Calculated properties

Task: estimate the r²SCAN result for monoclinic Au2BaGa5 in C2/m.
Answer: width of the hyperbolic region 0.00 eV and average interband contribution to Im(ε) in the 800–2500 nm range 48

Task: estimate the r²SCAN result for tetragonal Mg3NbPd4 in P4/mmm.
Answer: electric field gradient Vzz at Nb -0.33 ×10²¹ V/m², asymmetry parameter of the electric field gradient at Nb 0.00, Nb quadrupolar coupling constant CQ (absolute value) 2.54 MHz and max. NQR freq. (Nb) 0.423 MHz

Task: estimate the r²SCAN result for cubic CoHf2Rh in Fm-3m.
Answer: formation energy from the elements -0.62 eV/atom

Q: What does r²SCAN+rVV10 give for Fr2Ni3S4 in Fmmm?
A: The calculated electronic band gap is 1.13 eV.